Simulation summary

With r2SCAN meta-GGA, we obtain for LaRuGa (Pnma) a mean Bader charge (La) of 1.27 e, a mean Bader charge (Ru) of -1.17 e and a mean Bader charge (Ga) of -0.10 e. Calculations on SnVSe2 (P63/mmc) with r2SCAN meta-GGA yield a mean Bader charge (Sn) of 0.35 e, a mean Bader charge (V) of 1.32 e and a mean Bader charge (Se) of -0.84 e. Calculations on Na6Cu9(PO4)8 (P-1) with r2SCAN+U yield a mean Bader charge (Na) of 0.90 e, a mean Bader charge (Cu) of 1.29 e, a mean Bader charge (P) of 3.87 e and a mean Bader charge (O) of -1.50 e. With r2SCAN meta-GGA, we obtain for Y(ClO4)3 (P6_3/m) a mean Bader charge (Y) of 2.44 e, a mean Bader charge (Cl) of 3.50 e and a mean Bader charge (O) of -1.08 e. Calculations on InTa2Se4 (Imm2) with r2SCAN+rVV10 yield a mean Bader charge (In) of 0.65 e, a mean Bader charge (Ta) of 1.55 e and a mean Bader charge (Se) of -0.94 e. Calculations on Mn5Ga2Al (I4/mmm) with r2SCAN meta-GGA yield a mean Bader charge (Mn) of 0.04 e, a mean Bader charge (Ga) of -0.35 e and a mean Bader charge (Al) of 0.48 e. With r2SCAN meta-GGA, we obtain for Ni5PdPt6 (Immm) a mean Bader charge (Ni) of 0.45 e, a mean Bader charge (Pd) of 0.03 e and a mean Bader charge (Pt) of -0.38 e. Calculations on Sr2HgAsP (Cmc2_1) with r2SCAN+rVV10 yield a mean Bader charge (Sr) of 1.43 e, a mean Bader charge (Hg) of -0.17 e, a mean Bader charge (As) of -1.40 e and a mean Bader charge (P) of -1.28 e. With r2SCAN meta-GGA, we obtain for Na3ScPu2S6 (C2/m) a mean Bader charge (Na) of 0.87 e, a mean Bader charge (Sc) of 1.89 e, a mean Bader charge (Pu) of 1.82 e and a mean Bader charge (S) of -1.35 e. With r2SCAN+rVV10, we obtain for Y4AgTe2Se (P2/m) a mean Bader charge (Ag) of -2.05 e, a mean Bader charge (Y) of 1.67 e, a mean Bader charge (Te) of -1.51 e and a mean Bader charge (Se) of -1.63 e. Calculations on Mo2Ni6Cu (P4_2/mnm) with r2SCAN meta-GGA yield a mean Bader charge (Mo) of 0.75 e, a mean Bader charge (Ni) of -0.23 e and a mean Bader charge (Cu) of -0.12 e. With r2SCAN+U+rVV10, we obtain for C10H26Co3N4O20P4 (P-1) a mean Bader charge (N) of -1.33 e, a mean Bader charge (H) of 0.43 e, a mean Bader charge (Co) of 1.48 e, a mean Bader charge (C) of 0.31 e, a mean Bader charge (P) of 3.64 e and a mean Bader charge (O) of -1.40 e. With r2SCAN+U, we obtain for Ba2Ti2O5 (P4/mmm) a mean Bader charge (Ba) of 1.46 e, a mean Bader charge (Ti) of 1.94 e and a mean Bader charge (O) of -1.36 e. Calculations on K2Mg3S4 (P2/c) with r2SCAN+rVV10 yield a mean Bader charge (K) of 0.84 e, a mean Bader charge (Mg) of 1.66 e and a mean Bader charge (S) of -1.67 e. Calculations on CuFe3Cr8S16 (R3m) with r2SCAN meta-GGA yield a mean Bader charge (Cu) of 0.60 e, a mean Bader charge (Fe) of 1.15 e, a mean Bader charge (Cr) of 1.40 e and a mean Bader charge (S) of -0.96 e. Calculations on La2Ni16Ga (R3m) with r2SCAN meta-GGA yield a mean Bader charge (La) of 1.48 e, a mean Bader charge (Ni) of -0.21 e and a mean Bader charge (Ga) of 0.40 e.